Crystal  Space group  System  Functional  Remark  Result
substitutional Cl at the O site in low-density amorphous InGaZnO4 (ρ = 4.75 g/cm³)  -  fourfold oxygen site, bonds before substitution 1.95, 2.00 and 2.05 Å to Zn and 2.06 Å to In, εF at the CBM, ½Cl2 and ½O2 as references  HISS  a learned potential made the glass; not checked against measurements; one site in one model; includes a lasting rearrangement of the glass  E_f (q = +1) 1.58 eV
hydroxylated α-cristobalite SiO2(101) (single silanols, 4.9 OH/nm²)  -  band of the torsion of OH bonded to Si (mixed with the bend of OH bonded to Hf; the lower in wavenumber of 2 such; one mode per cell) at the reacting site after the step Hf-O-H* + GaMe3 → Hf-O-GaMe2* + CH4 (earlier: HfCl4 binds at O-H and loses Cl as HCl, then H2O replaces the grafted group's Cl with OH, releasing HCl (three times)), A_cell = 1.6 nm²  r2SCAN+rVV10  such values missed their lab check in r2SCAN+rVV10; the product may have lower forms  wave number (harmonic) 782 1/cm
gas-phase ion-pair formation e⁻ + VH(NHMe)3 → V(NHMe)3⁺ + H⁻ + e⁻  -  -  B2GP-PLYP-D3(BJ)//ωB97X-D3(BJ)  not checked against measurements  Eth (thermochemical, 0 K) 7.93 eV
Mo diffusion along the coincidence interface between Ru (0001) and the N-terminated (111) face of TiN  -  near-coincidence 16:13 cell, rotated through 13.9°, TiN layer under 0.3% and 0.3% in-plane strain  DFT-PBEsol  the same calculation in r2SCAN missed its lab check; an idealized interface  energy change on segregation from the lowest-energy site in bulk Ru (negative if energetically favourable) -1.17 eV
amorphous Si2N2O with 1.7 NH2, 3.4 OH and 3.4 NH per nm², after adsorbing 3.4 HCl per nm²  -  removal of one surface atom as SiCl4(g), 1.18 nm² cell  rev-vdW-DF2//r2SCAN+rVV10  not checked against measurements; a rebuilt layer, which a real surface needn't reach; an upper bound; one patch of a glass that a learned potential made; the starting surface has a lower form  E_removal (easiest site found, any ligands from the surface) 5.62 eV
InP (110) surface, bare before adsorption, with 16.3 × 10¹⁴ F atoms/cm² adsorbed  -  removal of one surface atom as PF3(g), A = 1.47 nm² per surface cell  RPBE//r2SCAN+rVV10  not checked against measurements; a rebuilt layer, which a real surface needn't reach; an upper bound  E_removal (easiest site found, any ligands from the surface) 0.40 eV
2H-AlN  -  substitutional lithium impurity at the aluminum site adjacent to a nitrogen vacancy defect, charge +2, spin 1/2, about Cs symmetry, nucleus: N with 4 Al at 1.89 to 1.90 Å, 2.9 Å from the atom with the most spin, mean of 2 alike  DFT-HSE06  -  atomic p spin population ρp (PAW sphere) 0.036 electrons
zinc-blende GaAs  F-43m  arsenic on the gallium site adjacent to a substitutional tin impurity at the gallium site, charge 0, spin 1/2, about Cs symmetry, nucleus: Sn with 4 As at 2.57 to 2.61 Å, part of the defect, 4.87 Å from the atom with the most spin  DFT-HSE06  rough, as it's sensitive to the k-mesh; the isotropic part lacks core polarization  ¹¹⁹Sn isotropic hyperfine parameter 4.49 MHz; anisotropic part (A∥ − a)/2 of the ¹¹⁹Sn hyperfine interaction -2.56 MHz
monoclinic HfO2  P21/c  substitutional vanadium impurity at the hafnium site, charge 0, spin 1/2, about C1 symmetry, nucleus: O with 1 V at 1.95 Å and 2 Hf at 2.05 to 2.06 Å, 1.95 Å from the atom with the most spin  DFT-HSE06  -  atomic p spin population ρp (PAW sphere) -0.009 electrons
P6₃mc phase of ZnO with 1.39% of its zinc atoms replaced by yttrium (5.9×10²⁰ cm⁻³)  -  periodic charge-neutral doping, pristine r2SCAN lattice constants, SOC not included  TASK on r2SCAN geometries  not checked against measurements  Fermi energy measured from the bottom of the conduction band for rigid filling of the undoped host bands with as many electrons 0.789 eV; rigid-band density of states at the Fermi level of the undoped host at the same electron concentration 1.4e+21 per eV per cm³
Pd segregant at the N-terminated Mo(110)/TiN(111) coincidence interface  -  one impurity atom per 0.98 nm², near-coincidence match of 14:13 surface cells, in-plane rotation 0.8°, misfit accommodated by straining TiN 0.2% and -2.7%  DFT-r2SCAN  not checked against measurements; an idealized interface, with no sites tried inside the TiN; the fracture surfaces are metastable  surface segregation energy, substitutional solute in bulk Mo to the Mo fracture surface, negative if bound -1.95 eV
tetragonal (P42/nmc) HfO2 doped with 6.25 at.% Sn (cation basis)  -  εxx = εyy = -2% referred to the polar phase's (111) plane, this phase's own lowest-energy orientation, one SQS realization, Hf30Sn2O64  HSE06 on r2SCAN+rVV10 geometries  the same calculation in r2SCAN+rVV10 missed its lab check; the tetragonal cell is distorted, and is tetragonal only on average  energy difference from the polar Pca2_1 film, E − E_film(Pca2_1) 5.2 meV per formula unit
oxidation of the Ge–H bond in the germanium cluster model GeH2(GeH3)-H by ClO⁻ in water  -  3 extra explicit waters, c(etchant) = 1 mol/L, oxidation in one step  ωB97M-V/SMD//B3LYP-D4  this method missed its lab check  Eel(reactant complex) − Eel(separated reactants) -21.6 kJ mol⁻¹; electronic energy of the transition state relative to the separated reactants (Ge-O forms, H-O forms, Ge-H breaks and O-Cl breaks) 74.7 kJ/mol; electronic energy of the post-reaction complex with respect to the separated reactants -388.7 kJ mol⁻¹
amorphous gallium-zinc oxide (1:2 Ga:Zn)  -  Ga atom (with a share of the trapped electrons; neighbours O at 1.84, 1.88 and 1.92 Å; nearest metal Zn at 2.53 Å; 1.54 Å from the defect) at an O vacancy (charge 0; the missing O was bonded to 2 Ga and 2 Zn; nearest metals Ga at 1.5 Å, Zn at 1.5 Å, Ga at 1.9 Å, Zn at 2.9 Å and Ga at 3.5 Å)  HSE06 on r2SCAN geometries  such values missed their lab check; a learned potential made the glass; the sign means little, as η is near 1  ⁷¹Ga quadrupole coupling constant (C_Q) 14.9 MHz; electric-field-gradient (EFG) asymmetry η 0.93
amorphous In-Ga-Zn oxide (In:Ga:Zn = 5:1:6)  -  Zn atom (bonded to 4 O at 1.93 to 2.04 Å), defect-free, quenched sample 5  DFT-r2SCAN  such values missed their lab check; a learned potential made the glass  C_Q (e²qQ/h) of ⁶⁷Zn -15.8 MHz; electric-field-gradient (EFG) asymmetry η 0.60
gas-phase protolysis Ti(CH3)2Cp2 + HI → Ti(CH3)2CpI + CpH  -  -  ωB97M-V//ωB97X-D3(BJ)  this method missed its lab check on activation energies  TS enthalpy at 298 K relative to separated reactants (singlet pathway, step 2 of 2) 113.7 kJ mol⁻¹
amorphous phase of In-Ga-Zn-O with 1:3:2 cation stoichiometry  -  12 O atoms (those within 4 Å of the defect) at an O vacancy (charge 0; the missing O was bonded to 2 Ga and 1 Zn; nearest metals Ga at 1.5 Å, Ga at 1.5 Å, Zn at 2.0 Å, Ga at 2.9 Å and Zn at 3.5 Å)  DFT-r2SCAN  not checked against measurements; a learned potential made the glass  average initial-state O 1s core-level binding energy shift relative to the same atoms in the defect-free structure 0.01 eV
gallium antimonide (GaSb)  F-43m  recoiling Sb atom, PKA bonded to 4 Ga, 144-atom supercell, T = 0 K, recoil about 3° off [100] and 52° from the direction to a bonded neighbor, impact parameter 2.0 Å with the Ga atom 4.7 Å ahead, single trajectory at a PKA energy of 13.1 eV  r2SCAN molecular dynamics  -  ΔE_pot at 864.98 fs (relative to the pristine crystal) 7.26 eV; ΔE_pot at 1292.48 fs (relative to the pristine crystal) 6.42 eV; ΔE_pot at 1937.48 fs (relative to the pristine crystal) 4.99 eV
aqueous cleavage of the Si-N bond of Si(NH2)2(OH)-NHSiH3 (a cluster model of silicon nitride) by NH2OH attacking through its O  -  associative attack at 1 molar etchant, with 3 more water molecules included explicitly  LC-ωPBE-D3(BJ)/SMD//B3LYP-D4  this method missed its lab check; in ωB97M-V/SMD it lies below a neighboring minimum, so is no barrier from that side  free energy of the third activated complex (H transfer) relative to the sum of the individual reactant free energies at 25 °C 40.3 kJ mol⁻¹
NbSi2  P6222  free-standing 0.59 nm diameter [2-1-10] nanowire, 9 atoms per repeat, as Nb3Si6  DFT-r2SCAN  partly reconstructed from the ideal cut; magnetic here, unlike the bulk, perhaps spuriously  mean relative bond-length change Δd/d0 on relaxing the ideal bulk-truncated structure -0.7 %; greatest width of the nanowire between atomic centres 5.4 Å
cation-codoped polar orthorhombic ZrO2 containing La (6.25% of cation sites) and Ta (6.25% of cation sites)  -  (001) layer under equibiaxial strain of +2%, one Zr28La2Ta2O64 special quasi-random cell, domain-wall-free switching with interchange of spacer and polar sublayers  HSE06 on r2SCAN+rVV10 geometries  the band's highest image may be no saddle  calculated electronic band gap (at the transition state) 5.58 eV
Si(100)-(2×1) with Br-saturated dimers (1 Br on each dimer Si)  -  one impact of a neutral 25 eV He atom, θ = 0°, impact point 0.1 Å from the uppermost Si atom, impact parameter 0.77 Å to an Br at +2.1 Å and 0.10 Å to an Si at 0 Å relative to the top, Ts = 0 K  r2SCAN molecular dynamics  not checked against measurements; the slab is thin for this impact; one trajectory, not a mean  kinetic energy of the transmitted He 16.89 eV; share of its energy that the transmitted He keeps 67.6 %; exit angle of the transmitted He (from the normal) 37 degrees; scattering angle of the transmitted He (from its incident direction) 37 degrees
clean hexagonal La2O3(0001)  -  C atom (bonded to 3 H and N; one of 4 alike) of intact adsorbed SiMe2(NMe2)2, adsorption density 0.83 nm⁻²  r2SCAN+rVV10  -  d_min(C–H) 1.09 Å; longest C–H bond length 1.10 Å; interatomic distance between bonded C and N atoms 1.46 Å; z − z(top heavy atom of the adsorbate-free surface) 2.8 Å
InAs  F-43m  in tension along [221], other stresses relaxed  DFT-r2SCAN  -  minimum In–As distance at maximum stress among atoms that are neighbors in the unstrained crystal 2.64 Å; max. In-As interatomic distance at max. stress (zero-strain neighbor list) 2.99 Å
rhombohedral LiNbO3  R3c  substitutional cobalt impurity at the niobium site, best-case growth conditions for incorporation, μ_Co = -1.87 eV and μ_Nb = -7.72 eV with the elemental standard states as zero  r2SCAN with HSE06 band edges  not checked against measurements  defect formation energy of the +6 charge state for EF at the valence band edge -3.07 eV; defect formation energy of the +3 charge state for EF at the valence band edge -0.89 eV; defect formation energy of the +2 charge state for EF at the valence band edge 0.65 eV; defect formation energy of the +1 charge state for EF at the valence band edge 1.70 eV; defect formation energy of the 0 charge state for EF at the valence band edge 3.30 eV; defect formation energy of the -1 charge state for EF at the valence band edge 5.11 eV
reconstructed clean β-Si3N4(0001)  -  one impact of a neutral 25 eV Cl atom, along the surface normal, targeted 0.1 Å off the highest Si atom, path 0.10 Å from Si (0.6 Å below the top) and 1.66 Å from N (at the top), 0 K slab  DFT-r2SCAN  not checked against measurements; one trajectory, not a mean  ΔE_final of the relaxed Cl-holding slab and everything that left it, at rest, relative to the untouched slab plus free Cl -1.12 eV
monoclinic As2Se3  -  substitutional gadolinium impurity at the arsenic site, Wyckoff position 4e, coordinated by 3 Se at 2.42 Å on average  r2SCAN+rVV10 with HSE06 band edges  4f levels left out  transition level ε(2+/0) measured from the VBM 0.34 eV; transition level ε(2+/0) measured down from the CBM 1.66 eV
amorphous indium-zinc oxide (1:3 In:Zn)  -  O atom (bonded to 4 Zn at 1.90 to 2.05 Å), defect-free, melt-quenched sample 7  DFT-r2SCAN  such values missed their lab check; a learned potential made the glass  ¹⁷O C_Q 1.61 MHz; electric-field-gradient (EFG) asymmetry η 0.85
C  Fd-3m  interstitial Mg, charge -2  DFT-PBEsol  from a small supercell, whose images affect the defect strongly  Mg–C distance (4th nearest C atom) 1.91 Å; spring constant along the line from magnesium to the 4th closest carbon atom 15.7 eV/Å²; Mg–C distance (5th nearest C atom) 2.01 Å; spring constant along the line from magnesium to the 5th closest carbon atom 9.7 eV/Å²; Mg–C distance (6th nearest C atom) 2.03 Å; spring constant along the line from magnesium to the 6th closest carbon atom 8.6 eV/Å²
Ti(N(CH3)2)2Cl2 adsorbed on Al-terminated Al3Ti(110) precovered with 8.6 Cl per nm²  -  lateral cell area: 1.4 nm²  RPBE//rev-vdW-DF2  the same calculation in rev-vdW-DF2 missed its lab check on clean surfaces; the surface itself rearranges; may include a further rebuilding of the surface; the layer is metastable; it binds differently on the clean surface  ΔΔE_ads vs. clean surface (positive = weaker binding) 0.48 eV
the reaction AlH(CH3)2F* → Al(CH3)2F* + H* on Al/Ru-terminated RuAl(110)  -  -  optB88-vdW//rev-vdW-DF2  the same calculation in rev-vdW-DF2 missed its lab check; the saddle has no imaginary mode on a rigid slab; the saddle is mainly another motion than the bond's breaking  Ea from the adsorbed reactant 0.02 eV
interstitial Ag impurity in hydrogenated silicon carbonitride dielectric (amorphous SiCN:H, [H] = 21 at.%)  -  q = 0, average of the lowest-energy sites of the cells  DD-PBE0 on r2SCAN geometries  not checked against measurements; the glass is a bond-switching model; charge or spin leaves the guest in some cells; the guest binds to a flaw of the glass in some cells; the glass settled further in some cells  formation energy with μ_Ag set to the energy of an isolated Ag atom -0.81 eV